Simulation summary

Li3YIn4 (R32) / r2SCAN+rVV10 / net spin moment 0.00 Bohr magnetons per atom
SbTaZr (Pnma), (210) facet / r²SCAN / electron work function 4.10 eV
O7Si2Ti2 (C2/m) / r²SCAN (remark: without LO-TO splitting) / highest optical phonon frequency at Γ 1185 cm-1
Bi2MgMnO6 (R3) / r2SCAN+U (remark: without scattering by spins) / r2SCAN+U phonon thermal conductivity in the a direction at room temperature from Boltzmann transport theory 3.76 W/m-K / κ_lat,b (300 K, BTE, r²SCAN+U) 3.76 W/m-K / c-axis lattice thermal conductivity at room temperature from the Boltzmann transport equation with r2SCAN+U 3.81 W/m-K / largest principal value of the r2SCAN+U BTE lattice thermal conductivity tensor at room temperature 3.81 W/m-K / average κL at room temperature without isotope scattering (r2SCAN+U, phonon BTE) 3.78 W/m-K
MoO7P2 (C2) / r2SCAN+U / E_f -2.33 eV atom⁻¹
olivine-type Lu2S4Zn, temperature: 300, mass of: Lu, mass: 24.3 / Boltzmann equation in r2SCAN, with Lu's mass set to 24.3 / off-diagonal share of the phonon thermal conductivity at room temperature from r2SCAN Boltzmann transport with one atomic species assigned a different mass 7.48 % / four-phonon scattering fraction for heat-carrying modes at room temperature from the Boltzmann transport equation with r2SCAN and an altered atomic mass for one element 6.1 % / phonon mean free path at 50% cumulative lattice thermal conductivity at room temperature (BTE, r2SCAN, one element's mass changed) 81.5 nm / κL along a at room temperature (BTE, r2SCAN, one element's mass modified) 4.41 W/m-K / b-axis lattice thermal conductivity at room temperature (BTE, r2SCAN) with the atomic mass of one element changed 5.88 W/m-K / lattice thermal conductivity along the c axis at room temperature (BTE, r2SCAN, one element's mass modified) 5.64 W/m-K
AlNiTh (P-62m) / r2SCAN with the coupling to phonons / linear specific heat coefficient at the r2SCAN level 4.18 mJ/(mol K²)
Sr2GeO4 (I4/mmm) / HSE06 / computed bandgap 4.66 eV
Hf2NZn (Cmcm) / G₀W₀@r2SCAN / τe at 2 eV (G₀W₀) 6.9 fs / inelastic mean free path (IMFP) of 2 eV electrons from G₀W₀ 2.8 nm / inelastic mean free path (IMFP) of 5 eV electrons from G₀W₀ 0.7 nm / τh at 2 eV (G₀W₀) 5.4 fs / hot-hole inelastic mean free path λh at 2 eV from one-shot GW 1.8 nm
GePtSc (Pnma), (100) facet / r2SCAN+rVV10 / electron work function 2.99 eV
chalcopyrite-type BeP2Si / r2SCANh / volume per atom 16.6 Å^3/atom
HfSc (P-6m2), (11-22) facet / r²SCAN / electron work function 3.36 eV